Compound, Symmetry, Functional, Bulk modulus K [GPa]
monoclinic Cu3Te2, "P21/m, #11", r²SCAN, 50